wurtzite ZnO, complex of the zinc vacancy and nitrogen at the oxygen position, charge +1, spin 1, about C1 symmetry, nucleus: Zn with 3 O at 1.93 to 1.96 Å and 1 N at 2.19 Å, 2.19 Å from the atom with the most spin by hybrid DFT (HSE06) (remark: the isotropic part lacks core polarization) => ⁶⁷Zn HFC tensor eigenvalue of least magnitude 12.9 MHz, principal component of A(⁶⁷Zn) with the second-largest absolute value 13.8 MHz, largest-magnitude principal value of the ⁶⁷Zn hyperfine tensor 20.7 MHz
ZnGaInO4 [P2/m], complex of the zinc vacancy and tin at the indium position, Ga and Zn ordered in rows, charge 0, spin 1/2, on the In site with 6 O at a mean 2.19 Å, about C1 symmetry, nucleus: Zn with 4 O at 1.97 to 1.99 Å, 1.99 Å from the atom with the most spin by hybrid DFT (HSE06) (remark: this charge is never the stable one; the isotropic part lacks core polarization) => ⁶⁷Zn HFC tensor eigenvalue of least magnitude -14.4 MHz, principal component of A(⁶⁷Zn) with the second-largest absolute value -14.7 MHz, largest-magnitude principal value of the ⁶⁷Zn hyperfine tensor -17.9 MHz
diamond cubic Si, complex of the hydrogen interstitial and a substitutional zinc impurity, charge 0, spin 1/2, about C1 symmetry, nucleus: Zn with 1 H at 1.75 Å and 3 Si at 2.33 to 2.39 Å, part of the defect, 2.39 Å from the atom with the most spin by hybrid DFT (HSE06) (remark: probably depends on the cell's size; the isotropic part lacks core polarization) => ⁶⁷Zn HFC tensor eigenvalue of least magnitude -3.35 MHz, principal component of A(⁶⁷Zn) with the second-largest absolute value -35.3 MHz, largest-magnitude principal value of the ⁶⁷Zn hyperfine tensor -37.9 MHz